- non-crystalline HfO2 with 6.7 surface OH groups per square nanometer, HfCl4 adsorbed on a full inhibitor layer of 1,3-dimethylimidazol-2-ylidene (bound by IMe + H* → C5H9N2*; 0.8 per nm²), surface cell area 1.19 nm², p = 10 Pa: transition-state theory on optB88-vdW//r²SCAN+rVV10 (remark: not checked against measurements; one patch of a glass that a learned potential made; with estimated vibrations) log10 of the equilibrium fractional coverage by the intact molecule at 250 °C, ignoring reactions 0.0
- clean W(110), MoOCl4 adsorbed on a full inhibitor layer of butanethiol (bound by BuSH → C4H9S* + ½ H2; 6.1 per nm²), cell footprint 1.48 nm²: transition-state theory on optB88-vdW//r²SCAN+rVV10 (remark: not checked against measurements; each molecule is taken to wait as the bound ion; the adsorbed precursor is ionized, so this holds only at about one per cell; with estimated vibrations) Arrhenius desorption activation energy of the intact molecule at 400 °C 1.61 eV, base-10 logarithm of the rate constant for desorption of the intact molecule in s⁻¹ at 250 °C 1.0, base-10 logarithm of the rate constant for desorption of the intact molecule in s⁻¹ at 400 °C 4.5, base-10 logarithm of the rate constant for desorption of the intact molecule in s⁻¹ at 550 °C 6.7
- bare TiN(100) slab, reaction LaCp3 → C15H14La* + H* (by C-H scission, on the surface's metal atoms; LaCp3 = tris(cyclopentadienyl)lanthanum) at a full inhibitor layer of butanethiol (bound by BuSH → C4H9S* + ½ H2; 5.6 per nm²), less one molecule per cell,, surface cell area 1.78 nm², p = 10 Pa: transition-state theory on r²SCAN+rVV10 (remark: not checked against measurements; from a constrained structure, not a true saddle; the inhibitors move aside, over an unknown barrier; the reference layer relaxed to a lower form; with estimated vibrations) log10 of the prefactor of the reaction from the adsorbed state in s⁻¹ at 250 °C 13.1, common logarithm of the forward reaction rate coefficient (per second, from the adsorbed state) at 250 °C -20.4
- SiO2 (amorphous, dried, strained exposed Si, 1.4 free OH/nm²), tricarbonyl(trimethylenemethane)ruthenium adsorbed on a full inhibitor layer of (dimethylamino)trimethylsilane (bound by SiMe3(NMe2) → SiC3H9* + C2H6N*; 0.7 per nm²), cell footprint 1.45 nm²: transition-state theory on optB88-vdW//r²SCAN+rVV10 (remark: not checked against measurements; one patch of a glass that a learned potential made; the slab has a lower form; with estimated vibrations) Arrhenius desorption activation energy of the intact molecule at 250 °C 0.83 eV, base-10 logarithm of the rate constant for desorption of the intact molecule in s⁻¹ at 150 °C 7.7, base-10 logarithm of the rate constant for desorption of the intact molecule in s⁻¹ at 250 °C 9.6, base-10 logarithm of the rate constant for desorption of the intact molecule in s⁻¹ at 350 °C 10.9
- clean Ru(0001), tricarbonyl(trimethylenemethane)ruthenium adsorbed on a full inhibitor layer of diethyl disulfide (bound by Et2S2 → 2 C2H5S*; 2.5 per nm²), less one molecule per cell,, surface cell area 1.57 nm², p = 10 Pa: transition-state theory on rev-vdW-DF2//r²SCAN+rVV10 (remark: not checked against measurements; with estimated vibrations) log10 of the equilibrium fractional coverage by the intact molecule at 250 °C, ignoring reactions -1.6
- disordered RuO2 layer on Ru(0001), with 3.8 OH per nm² (a model of ruthenium's native oxide), reaction HfCp(OMe)3 → Hf(C5H5)(OMe)2* + OMe* (HfCp(OMe)3 = (cyclopentadienyl)trimethoxohafnium), 1.57 nm² cell, gas at 10 Pa: transition-state theory on r²SCAN+rVV10 (remark: this method missed its lab check on sticking probabilities; includes a change of the surface's moments; includes a rearrangement of the surface; one patch of a glass that a learned potential made; the saddle may be that of another motion; with estimated vibrations) log10 of the prefactor of the reaction from the adsorbed state in s⁻¹ at 250 °C 12.5, common logarithm of the forward reaction rate coefficient (per second, from the adsorbed state) at 250 °C -3.2
- clean Cu(100), reaction [C4H9S]* + HfCl4 → Cl* + [C4H9S]HfCl3 at a full inhibitor layer of butanethiol (bound by BuSH → C4H9S* + ½ H2; 5.9 per nm²), less one molecule per cell,, surface cell area 1.01 nm², p = 10 Pa: transition-state theory on r²SCAN+rVV10 (remark: not checked against measurements; from a constrained structure, not a true saddle; the reference layer relaxed to a lower form; the top may be a constrained point on the way into the layer; with estimated vibrations) Arrhenius activation energy at 250 °C, relative to the adsorbed state 0.69 eV, log10 of the prefactor of the reaction from the adsorbed state in s⁻¹ at 250 °C 13.3, common logarithm of the forward reaction rate coefficient (per second, from the adsorbed state) at 250 °C 6.6, log10 of the rate constant of the reverse reaction in s⁻¹ at 250 °C 8.4, log10 of the reactive sticking coefficient at 250 °C -6.7
- clean Ir(111), reaction Hf(NMe2)4 → C8H23HfN4* + H* (by C-H scission; Hf(NMe2)4 = tetrakis(dimethylamido)hafnium), surface cell area 1.02 nm², p = 10 Pa: transition-state theory on rev-vdW-DF2//r²SCAN+rVV10 (remark: this method missed its lab check on sticking probabilities; assumes that the H is carried off; crowded by its periodic images) log10(r_net / s⁻¹) per site at 150 °C, competing reactions neglected 3.9, log10(r_net / s⁻¹) per site at 250 °C, competing reactions neglected 4.1, log10(r_net / s⁻¹) per site at 350 °C, competing reactions neglected 4.0, log10(r_net / s⁻¹) per site at 450 °C, competing reactions neglected 4.0
- 4H-SiC(0001), with one H on each top Si atom, bis(ethylbenzene)molybdenum adsorbed, 0.98 nm² cell, gas at 10 Pa: transition-state theory on r²SCAN+rVV10 (remark: not checked against measurements; a structure isn't fully relaxed; crowded by its periodic images; on the hexagonally stacked one of this polytype's two terraces) log10 of the equilibrium fractional coverage by the intact molecule at 250 °C, ignoring reactions -7.5
- non-crystalline Al2O3 with 7.2 surface OH groups per square nanometer, reaction butanal → butanal* (bound by its C and its O, with one of the surface's OH pulled off it and onto the C in the product's settled form), cell footprint 1.11 nm²: rev-vdW-DF2//r²SCAN+rVV10 (remark: r2SCAN+rVV10 missed its lab check on barriers; includes a surface proton's move; one patch of a glass that a learned potential made; the slab has a lower form) surface reaction barrier starting from the adsorbed state 1.38 eV
- β-Si3N4(0001) slab with surface densities of 6.0 nm⁻² for Cl and 6.0 nm⁻² for NH, tetrakis(dimethylamido)hafnium adsorbed, cell footprint 1.50 nm²: ωB97M-V//r²SCAN+rVV10 (remark: not checked against measurements) energy change on adsorption of the intact molecule (negative if bound) -0.69 eV
- wurtzite-structure (B4) CoO(0001) with 5.7 bridging OH per nm², standing in for the native oxide of cobalt, reaction EtOH → OEt* + H* (by O-H scission; EtOH = ethanol), surface cell area 1.40 nm², p = 10 Pa: transition-state theory on HSE06-D3(BJ)//r²SCAN+rVV10 (remark: r2SCAN+rVV10 missed its lab check on sticking probabilities; includes a rearrangement of the surface; no saddle was found; the product can fall back, so it assumes a further step that takes 1 s) log10(r_net / s⁻¹) per site at 150 °C, competing reactions neglected 1.4, log10(r_net / s⁻¹) per site at 250 °C, competing reactions neglected -1.4, log10(r_net / s⁻¹) per site at 350 °C, competing reactions neglected -3.3, log10(r_net / s⁻¹) per site at 450 °C, competing reactions neglected -4.7
- clean Mo(110), inhibitor layer of (dimethylamino)dimethyl(3,3,3-trifluoropropyl)silane (bound by SiMe2(C2H4CF3)(NMe2) → SiC7H15NF3* + ½ H2), cell footprint 1.54 nm²: rev-vdW-DF2//r²SCAN+rVV10 (remark: r2SCAN+rVV10 missed its lab check on layers' densities and losses) saturation coverage θ_sat (filled until no sites remain or further molecules gain over 1.1 eV less than the first) 2.0 molecules per nm²
- bare TaN(100) (cubic, distorted), reaction pyridine → C5H4N* + H* (by C-H scission, on the surface's metal atoms), surface cell area 1.54 nm², p = 10 Pa: transition-state theory on r²SCAN+rVV10 (remark: this method missed its lab check on sticking probabilities; a structure isn't fully relaxed; assumes that the H is carried off; its electronic state is in doubt; the ideal slab's distortion is peculiar to this cell) log10(r_net / s⁻¹) per site at 150 °C, competing reactions neglected -1.1, log10(r_net / s⁻¹) per site at 250 °C, competing reactions neglected 1.8, log10(r_net / s⁻¹) per site at 350 °C, competing reactions neglected 3.7, log10(r_net / s⁻¹) per site at 450 °C, competing reactions neglected 4.3